Calculated properties

hexagonal La2O3 (P-3m1), Hf on La's site next to N on O's site, charge +1, spin 1/2, on the O site with 6 La at a mean 2.73 Å, about C1 symmetry, nucleus: La with 6 O at 2.35 to 2.75 Å and 1 N at 2.82 Å, 2.82 Å from the atom with the most spin / HSE06 (remark: this charge is never the stable one; the isotropic part lacks core polarization) / ¹³⁹La A-tensor principal component (smallest in magnitude): 2.08 MHz / intermediate-magnitude principal value of the HFC tensor A(¹³⁹La): 2.66 MHz / largest-magnitude principal value of the ¹³⁹La hyperfine tensor: 44.0 MHz